First-principles data

Within DFT (r2SCAN), ErHPo (11-22) (space group #187) is found to have a surface energy per unit area of 0.7 J m-2.
Within DFT (r2SCAN), the (110) surface of Heusler Ni2MnSb (space group Fm-3m) is found to have a surface energy per unit area of 1.0 J m-2.
Bi2Mg3Te (021) (space group #12) was studied in r2SCAN+rVV10 (remark: perhaps lowered by a distortion), where its surface energy per unit area equals 0.3 J m-2.
Within DFT (r2SCAN), PdBa4O6 (12-32) (space group #167) is found to have a surface energy per unit area of 0.8 J m-2.